Computed values

Formula, System, Functional, Remark, Harmonic wavenumber [cm-1]
"Si(100)-(2×1), with one OH and one H on each dimer, and every OH on the same side of the row", "gain peak (mostly the symmetric C-H stretch of CH3 bonded to Si) in the infrared difference spectrum (after less before, reacting groups only, field normal to the surface, 20 cm-1 line width) of the step O-H* + SiMe3(NMe2) → O-SiMe3* + HNMe2, 1.2 nm² cell", r²SCAN+rVV10, the product may have lower forms, 3014